1. V_O–H complex near the a-SiO2/a-InGaZnO4 interface, distance from interface 1 into the amorphous InGaZnO4: 1.3 Å: DFT-r2SCAN (remark: one site in one model; one charge is only metastable; the glass itself may hold the carrier; the passivant doesn't stay bonded at the defect; includes a wider rearrangement of the stack; the same calculation in HSE06 missed its lab check) transition level above valence band of amorphous InGaZnO4 (+3/+1) 1.76 eV